Compound	Symmetry	Case	Method	Remark	Result
MgCdScN	P2/m	3 + 3 superlattice	LDA	-	N(E) within ~0.4 eV of E_F 0.726 states/eV per atom
NiPtZn6	P4/mmm	1 + 1 superlattice	optB88-vdW	-	N(E) within ~0.4 eV of E_F 0.277 states/eV per atom
NiPtAl₄	P4/mmm, no. 123	1/1 superlattice	SCAN+rVV10	-	N(E) within ~0.4 eV of E_F 0.398 states/eV per atom
NbSiAs	P4/nmm	-	PBEsol	-	N(E) within ~0.4 eV of E_F 0.233 states/eV per atom
YTaN₂	P6₃/mmc, no. 194	-	TM	-	N(E) within ~0.4 eV of E_F 0.053 states/eV per atom
PtAuAg₂	R3̄m, no. 166	1/1 superlattice	vdW-DF-C09	-	N(E) within ~0.4 eV of E_F 0.330 states/eV per atom
ordered BaMg₀.₇₅Cd₀.₂₅	Im3̄m, no. 229	-	mBEEF	-	N(E) within ~0.4 eV of E_F 0.928 states/eV per atom
Sc4RuCu2Ga	R-3m	-	PBEsol	-	N(E) within ~0.4 eV of E_F 0.601 states/eV per atom
CaLaSe2	P4/mmm	-	PBEsol	-	N(E) within ~0.4 eV of E_F 0.363 states/eV per atom
Au₃GaTe₂Se₂	Fmm2, no. 42	1/1 superlattice	r2SCAN+D4	-	N(E) within ~0.4 eV of E_F 0.451 states/eV per atom
PdSn₄	Ccce, no. 68	-	vdW-DF-cx	-	N(E) within ~0.4 eV of E_F 0.393 states/eV per atom
ordered K₀.₅Na₀.₅CdBi	P3̄m1, no. 164	-	PBEsol	-	N(E) within ~0.4 eV of E_F 0.114 states/eV per atom
ordered Hf₀.₂₅Zr₀.₂₅Ti₀.₅N	P2/m, no. 10	-	SCAN	-	N(E) within ~0.4 eV of E_F 0.386 states/eV per atom
ZrNb₂Mn	P4/mmm, no. 123	-	BEEF-vdW	-	N(E) within ~0.4 eV of E_F 0.971 states/eV per atom
Ni8N	Fm-3m	-	SOGGA	-	N(E) within ~0.4 eV of E_F 1.514 states/eV per atom; spin polarization near E_F -32.99 %; largest local magnetic moment (spin contribution) 0.623 Bohr magnetons
YFeC₂	Cc, no. 9	-	PBEsol	-	N(E) within ~0.4 eV of E_F 0.593 states/eV per atom
Nb₂NiPtGe₂	Pmc2₁, no. 26	1/1 superlattice	PBEsol	-	N(E) within ~0.4 eV of E_F 0.623 states/eV per atom
Ti₄CO₂N	P4/mmm, no. 123	1/1 superlattice	rMS-RPBEl	-	N(E) within ~0.4 eV of E_F 0.510 states/eV per atom
Zr₂PtCo₃Si₂Ge₂	Pmm2, no. 25	1/1 superlattice	MS0	-	N(E) within ~0.4 eV of E_F 0.420 states/eV per atom
A15 Mo₃Ge	-	-	PBEsol	-	N(E) within ~0.4 eV of E_F 0.489 states/eV per atom
Ni2CuSn	Amm2	-	r²SCAN	-	N(E) within ~0.4 eV of E_F 0.554 states/eV per atom
Pd₃Se	Cmcm, no. 63	-	r²SCAN	-	N(E) within ~0.4 eV of E_F 0.511 states/eV per atom
LaCuHgAu	Amm2, no. 38	1/1 superlattice	r²SCAN	-	N(E) within ~0.4 eV of E_F 0.534 states/eV per atom
Ti₂TaVN₂	P4mm, no. 99	-	r²SCAN	-	N(E) within ~0.4 eV of E_F 0.498 states/eV per atom
Ti₂C	I4₁/amd, no. 141	-	PBEsol	-	N(E) within ~0.4 eV of E_F 0.772 states/eV per atom
TiPdGe	Pnma, no. 62	-	r²SCAN	doubtful: the average over energy may be far from the value at the Fermi level itself, and can even change the other way	N(E) within ~0.4 eV of E_F 0.413 states/eV per atom
TiCo	Pm-3m	-	optB88-vdW	-	N(E) within ~0.4 eV of E_F 1.237 states/eV per atom; spin polarization near E_F 4.23 %; largest local magnetic moment (spin contribution) 0.457 Bohr magnetons
Ge2AsP	Amm2	1 + 1 superlattice	r²SCAN	-	N(E) within ~0.4 eV of E_F 0.229 states/eV per atom
PdPtTe₂	P3̄m1, no. 164	1/1 superlattice	rev-vdW-DF2	-	N(E) within ~0.4 eV of E_F 0.520 states/eV per atom
Cr2CoB2	Immm	-	r2SCAN-L	-	N(E) within ~0.4 eV of E_F 0.776 states/eV per atom
VFeNiPt	P4/mmm	1 + 1 superlattice	rSCAN	doubtful	N(E) within ~0.4 eV of E_F 0.618 states/eV per atom; spin polarization near E_F -78.47 %; largest local magnetic moment (spin contribution) 2.739 Bohr magnetons
ordered AlSb₀.₅As₀.₅	P6̄m2, no. 187	3/3 superlattice	PBEsol	-	N(E) within ~0.4 eV of E_F 0.340 states/eV per atom; Voigt–Reuss–Hill shear modulus 28.01 GPa; polycrystalline Young's modulus (Hill) 74.83 GPa; Poisson's ratio ν_H in the Hill approximation 0.336; v_L (polycrystal) 4.731 km/s; polycrystalline shear wave velocity 2.352 km/s